{"formula": "ZrTi2GeO8", "sg": "Cm", "case": "neutral Ti interstitial, 36-atom cell, from the pure elements", "xc": "WC", "remark": "doubtful: it includes the strain energy of another functional's geometry", "ΔEf [eV]": 0.29}
{"formula": "Sc₄Ga₃Ge", "sg": "Pmm2", "case": "neutral vacant Sc site (next to 6 Ga and 1 Ge), 32-atom cell, μi = μi(pure element)", "xc": "PBEsol", "ΔEf [eV]": 3.25}
{"formula": "Ba₂GaAl₄Si₃", "sg": "P-4m2", "case": "neutral vacant Al site (site 3 of 3), 40-atom cell, μi = μi(pure element)", "xc": "r2SCAN", "remark": "doubtful", "ΔEf [eV]": 0.62}
{"formula": "Ba2TiTaO6", "sg": "Fm-3m", "case": "neutral Ta-on-Ti antisite, 40-atom cell, from the pure elements", "xc": "PBEsol", "remark": "doubtful", "ΔEf [eV]": 1.47}
{"formula": "Hf₃TiSe₆Te₂", "sg": "P2/m", "case": "neutral vacant Te site, 24-atom cell, μi = μi(pure element)", "xc": "rVV10", "ΔEf [eV]": 2.76}
{"formula": "Y₂Sc₄InN₇", "sg": "Imm2", "case": "neutral vacant Sc site (site 2 of 4), 28-atom cell, μi = μi(pure element)", "xc": "LDA", "remark": "doubtful: it includes the strain energy of another functional's geometry", "ΔEf [eV]": 9.92}
{"formula": "MgNi₃", "sg": "P-4m2", "case": "neutral vacant Ni site (12-fold site), supercell size: 24 atoms, chemical potential limit: Mg-rich", "xc": "r²SCAN+rVV10", "ΔEf [eV]": 1.21}
{"formula": "CsAlTe₃", "sg": "P2₁/c", "case": "neutral antisite Te on the Al sublattice, 40-atom cell, μi = μi(pure element)", "xc": "PET-OMat-S (machine-learned potential)", "ΔEf [eV]": 2.19}
{"formula": "Sr2CaPd3Sb4", "sg": "P-4m2", "case": "neutral Sb vacancy (site 3 of 3), 30-atom cell, from the pure elements", "xc": "r2SCAN", "ΔEf [eV]": 1.95}
{"formula": "MgPb₃S₄", "sg": "C2/m", "case": "neutral Mg interstitial, 48-atom cell, μi = μi(pure element)", "xc": "PET-OMat-S (machine-learned potential)", "ΔEf [eV]": 0.41}
{"formula": "MgMoRh₂", "sg": "P4/mmm", "case": "neutral antisite Mg on the Mo sublattice, 32-atom cell, μi = μi(pure element)", "xc": "PET-OMat-S (machine-learned potential)", "ΔEf [eV]": 0.19}
{"formula": "Ca₂Pd₉Sb₄", "sg": "P-3m1", "case": "neutral Pd interstitial, 45-atom cell, μi = μi(pure element)", "xc": "MS-B86bl", "remark": "doubtful: it includes the strain energy of another functional's geometry", "ΔEf [eV]": -0.41}
{"formula": "La2Mn2CGe2", "sg": "C2/m", "case": "neutral Ge vacancy, 28-atom cell, from the pure elements", "xc": "PET-OMat-S (machine-learned potential)", "ΔEf [eV]": 2.90}
{"formula": "Ag5F3Br2", "sg": "C2/m", "case": "neutral Ag vacancy (10-fold site), 30-atom cell, from the pure elements", "xc": "r2SCAN", "ΔEf [eV]": 0.67}
{"formula": "MgPtPdAg", "sg": "Pmmm", "case": "neutral antisite Pd on the Pt sublattice, 32-atom cell, μi = μi(pure element)", "xc": "SOGGA11", "remark": "doubtful: it includes the strain energy of another functional's geometry", "ΔEf [eV]": 0.06}
{"formula": "Zr₂NiAl₈", "sg": "P4/mmm", "case": "neutral antisite Zr on the Al sublattice (site 2 of 3), 44-atom cell, μi = μi(pure element)", "xc": "r2SCAN", "ΔEf [eV]": 0.44}